With r²SCAN, we obtain for a (110) slab of NbMnCo2 in P4/mmm a surface formation energy of 2.5 J/m².

With r²SCAN, we obtain for a (31-2) slab of Ac2MgGeO6 in C2/m a surface formation energy of 1.5 J/m².

Calculations on the (101) surface of Cu2SO4 in I41/a with r2SCAN+U+rVV10 (remark: may be polar) yield a surface formation energy of 0.4 J/m².

With r²SCAN, we obtain for a (10-10) slab of Sc3NbN4 in P63/mmc a surface formation energy of 2.0 J/m².

Calculations on a (10-10) slab of Pt8GeB3 in P-3m1 with r²SCAN (remark: perhaps lowered by a distortion) yield a surface formation energy of 1.2 J/m².

Calculations on a (103) slab of Cu24Al7Sb in Imm2 with r²SCAN yield a surface formation energy of 1.5 J/m².

Calculations on the (001) surface of HfNiAl in Imma (no spin) with r²SCAN yield a surface formation energy of 2.4 J/m².

With r2SCAN+rVV10, we obtain for a (001) slab of Pd5BiS2 in I4/mmm a surface formation energy of 0.3 J/m².

Calculations on the (0001) surface of 1T-RhTe2 in P-3m1 with r2SCAN+rVV10 yield a surface formation energy of 0.4 J/m².

Calculations on a (001) slab of LiRuAl2 in P4/mmm with GGA-PBEsol yield a surface formation energy of 1.0 J/m².

With GGA-PBEsol, we obtain for the (211) surface of Al5GeP4 in I-4 a surface formation energy of 0.9 J/m².

With r²SCAN, we obtain for a (10-12) slab of ScInAl2O6 in P-3m1 a surface formation energy of 1.5 J/m².

With r²SCAN, we obtain for a (20-1) slab of Sc7Hf12ZrMo4N24 in C2 a surface formation energy of 2.1 J/m².

Calculations on a (100) slab of Rb2PdH4 in P42/mnm with r²SCAN yield a surface formation energy of 0.2 J/m².

Calculations on a (11-3) slab of PdHf15O32 in P1 with r²SCAN (remark: may be polar) yield a surface formation energy of 1.3 J/m².

With r²SCAN, we obtain for a (211) slab of WRe7 in Fm-3m a surface formation energy of 3.5 J/m².

With r²SCAN, we obtain for a (100) slab of Rb4Nb9O16 in Fmm2 a surface formation energy of 0.2 J/m².

With r²SCAN, we obtain for the (21-30) surface of hexagonal diamond Si in P63/mmc a surface formation energy of 1.4 J/m². When Si (Fd-3m) is measured, the surface energy is 1.24 J/m² (single crystal, solid-vapour).

With r²SCAN, we obtain for a (011) slab of TaWCoNiB2 in Pmn21 (non-spin-polarized) a surface formation energy of 3.8 J/m².

With r²SCAN, we obtain for a (101) slab of PtCuBe2 in P21 a surface formation energy of 1.7 J/m².

With r²SCAN, we obtain for a (100) slab of Be2SnSiAs4 in I-4 a surface formation energy of 0.9 J/m².

Calculations on a (001) slab of LiTa3Os4 in P4/mmm with r²SCAN yield a surface formation energy of 3.0 J/m².

Calculations on a (001) slab of InSn2Se2Br in P21/m with r2SCAN+rVV10 yield a surface formation energy of 0.2 J/m².

Calculations on a (01-12) slab of In2Te in P-3m1 with r2SCAN+rVV10 yield a surface formation energy of 0.4 J/m².

With r2SCAN+rVV10, we obtain for a (211) slab of Na2BaGeTe4 in I-42m a surface formation energy of 0.4 J/m².

Calculations on a (511) slab of CaO2 in Pa-3 with r2SCAN+rVV10 (remark: may be polar) yield a surface formation energy of 1.1 J/m².

With r²SCAN, we obtain for the (100) surface of In8Ga3AlAs12 in I-4 a surface formation energy of 0.9 J/m².

With r²SCAN, we obtain for a (11-2) slab of CaY7Si3O16(AsO4) in P1 a surface formation energy of 1.1 J/m².

Calculations on a (010) slab of alpha-AgVO3 in C2/c with r²SCAN yield a surface formation energy of 0.3 J/m².

Calculations on a (10-14) slab of Cs2NaYBr6 in R-3m with r²SCAN yield a surface formation energy of 0.2 J/m².

Calculations on a (111) slab of Li2HfAl in F-43m with r²SCAN yield a surface formation energy of 0.9 J/m².

With r2SCAN+rVV10, we obtain for a (10-12) slab of Mg4Zn2As2Te3 in P63/mmc a surface formation energy of 0.7 J/m².